DFT results

Compound; Space group; Case; Theory; Remark; Result; measured
Pt7Ge; #107; -; DFT-r2SCAN; -; bulk elastic modulus 232 GPa; -
CdPdIn2Te4(102) surface; #121; -; DFT-r2SCAN; -; specific surface energy 0.21 J/m²; -
Rh4ZnTlGa2; #139; -; DFT-r2SCAN; -; volume per atom 14.5 Å^3/atom; -
zirconium tungstate (ZrW2O8); #2; -; DFT-HSE06; -; theoretical band gap E_g 2.97 eV; ZrW2O8 (P213): band gap = 4.0 eV (powder)
Na3Cd2SbO6(131) surface; #12; -; DFT-r2SCAN; -; specific surface energy 0.77 J/m²; -
zavaritskite (bismuth oxyfluoride); #129; (001) facet; r2SCAN+D4; -; specific surface energy 0.34 J/m²; -
LiTh2N3; #71; -; DFT-PBEsol; -; "crystallographic density D_x 10.05 g/cm^3; energy relative to competing phases 55 meV per atom; electronic DOS g(E_F) 0.10 per eV per atom"; -
Sb4SiSe4S4; F-43m; -; r2SCAN+U; -; "crystallographic density D_x 4.58 g/cm^3; energy relative to competing phases 44 meV per atom"; -
CsNi2B2; #25; -; DFT-r2SCAN; -; "crystallographic density D_x 4.59 g/cm^3; energy relative to competing phases 276 meV per atom; cohesive energy per atom 4.40 eV per atom; electronic DOS g(E_F) 0.46 per eV per atom"; -
Li7TaO6; #2; -; r2SCAN+rVV10; -; "crystallographic density D_x 4.35 g/cm^3; energy relative to competing phases 12 meV per atom; cohesive energy per atom 5.04 eV per atom"; -
CsScTe2; R-3m; element: Sc; DFT-r2SCAN; -; avg. screening shift (Sc 2p3/2) 0.78 eV; -
Sr3WN4; #31; -; r2SCANh; -; volume per atom 19.3 Å^3/atom; -
Tl2Ti2O7; Fd-3m; -; r2SCAN+U; the crystal is unstable; energy cost of O2 loss -1.37 eV per molecule; -
WIr; #62; -; DFT-r2SCAN; -; enthalpy of formation -0.22 eV per atom; -
Sb2OSe2; #12; -; r2SCAN+D4; -; enthalpy of formation -0.66 eV per atom; -
Fe7Au; #123; -; DFT-r2SCAN; -; "maximum local magnetic moment 3.08 μB; μ_0M 0.00 T; absolute spin polarisation at the Fermi level 0.00 %; lowest energy among non-FM spin configurations, referenced to FM -5 meV per magnetic atom"; -